Computed values

- gas-phase dissociation MgH(OiPr)⁺ → MgH⁺ + OiPr: ωB97M-V//ωB97X-D3(BJ) (remark: not checked against measurements) dissociation energy at 0 K 2.27 eV
- gas-phase dissociation InH(OtBu)⁻ → In(OtBu)⁻ + H: ωB97M-V//ωB97X-D3(BJ) (remark: not checked against measurements) dissociation energy at 0 K 2.65 eV
- gas-phase dissociation Si2H5(NiPr2)⁺ → SiH3SiH2NCH(CH3)2 + iPr⁺, parent molecule: (diisopropylamino)disilane: ωB97M-V//ωB97X-D3(BJ) (remark: not checked against measurements) dissociation energy at 0 K 3.17 eV
- the gas-phase dissociation MgH(NEtMe)⁻ → Mg(NEtMe) + H⁻: ωB97M-V//ωB97X-D3(BJ) (remark: not checked against measurements) dissociation energy at 0 K 2.41 eV